Compound & Space group & System & Theory & Remark & Activation energy of diffusion at a fixed vacancy concentration [eV] \\
\hline
tetragonal NbAl$_{3}$ & I4/mmm, tetragonal & Cu diffusion via vacancies, Al-site substitutional–vacancy pair, vacancy also on the Al site & PBEsol on r2SCAN geometries & the same calculation in r2SCAN missed its lab check & 1.67 \\
cubic CoSi$_{2}$ & Fm$\bar{3}$m, cubic & Sc diffusion via vacancies, Sc substituting for Co together with an Co vacancy as the initial state, whose lowest-energy solute-vacancy complex places Sc on an Si site & r2SCAN & this method missed its lab check & 0.86 \\
cubic OsAl & Pm$\bar{3}$m, cubic & Zn diffusion via vacancies, Os-site substitutional–vacancy pair, vacancy also on the Os site & r2SCAN & this method missed its lab check; an upper bound & 2.80 \\
RhSi & Pnma & Cr migration by the vacancy mechanism, on Rh's site, paired with a vacancy of Rh, axes b < a < c & PBEsol on r2SCAN geometries & the same calculation in r2SCAN missed its lab check; an upper bound & 2.80 \\
WSi2 & I4/mmm & Be migration by the vacancy mechanism, on Si's site, paired with a vacancy of Si & RPBE on r2SCAN geometries & the same calculation in r2SCAN missed its lab check; may not be converged with the cell's size & 0.99 \\
hexagonal WC & P$\bar{6}$m2, hexagonal & Zn diffusion via vacancies, W-site substitutional–vacancy pair, vacancy also on the W site & PBEsol on r2SCAN geometries & the same calculation in r2SCAN missed its lab check & 2.72 \\
tetragonal Ti$_{2}$CN & I4$_{1}$/amd, tetragonal & K diffusion via vacancies, alloy with ordered site occupancy, diffusing atom at a Ti lattice site, forming a pair with a missing Ti atom & optB86b-vdW on r2SCAN geometries & the same calculation in r2SCAN missed its lab check & 4.02 \\
hexagonal TaB$_{2}$ & P6/mmm, hexagonal & Au diffusion via vacancies, Ta-site substitutional–vacancy pair, vacancy also on the Ta site & optB86b-vdW on r2SCAN geometries & the same calculation in r2SCAN missed its lab check & 4.57 \\
hexagonal TiB$_{2}$ & P6/mmm, hexagonal & Re diffusion via vacancies, Ti-site substitutional–vacancy pair, vacancy also on the Ti site & PBEsol on r2SCAN geometries & the same calculation in r2SCAN missed its lab check; may not be converged with the cell's size & 6.50 \\
cubic RhAl & Pm$\bar{3}$m, cubic & Mn diffusion via vacancies, Rh-site substitutional–vacancy pair, vacancy also on the Rh site & optB86b-vdW on r2SCAN geometries & the same calculation in r2SCAN missed its lab check; an upper bound & 3.25 \\
RuSi & Pm-3m & In migration by the vacancy mechanism, on Si's site, paired with a vacancy of Si & PBEsol on r2SCAN geometries & the same calculation in r2SCAN missed its lab check & 2.23 \\
NbC & Fm-3m & Si migration by the vacancy mechanism, on Nb's site, paired with a vacancy of Nb & optB86b-vdW on r2SCAN geometries & the same calculation in r2SCAN missed its lab check & 3.94 \\
orthorhombic IrSi & Pnma, orthorhombic & In diffusion via vacancies, substitutional on the Si site, paired with a Si vacancy, b < a < c setting & RPBE on r2SCAN geometries & the same calculation in r2SCAN missed its lab check; an upper bound & 0.96 \\
hexagonal ZrB$_{2}$ & P6/mmm, hexagonal & Nb diffusion via vacancies, Zr-site substitutional–vacancy pair, vacancy also on the Zr site & RPBE on r2SCAN geometries & the same calculation in r2SCAN missed its lab check; may not be converged with the cell's size & 6.18 \\